{"compound": "Ti2Os4AlSb", "space_group": "P4/mmm", "system": "(112) surface", "method": "r2SCAN", "vacuum work function [eV]": 4.5}
{"compound": "(100) Hf2Sb surface", "space_group": "Pnnm", "method": "r2SCAN", "vacuum work function [eV]": 4.2}
{"compound": "(001) ScTiNiSi2 surface", "space_group": "C2/m", "system": "NM calculation", "method": "r2SCAN", "vacuum work function [eV]": 3.4}
{"compound": "(112) RuInGa2 surface", "space_group": "P42/mnm", "method": "r2SCAN+rVV10", "vacuum work function [eV]": 4.2}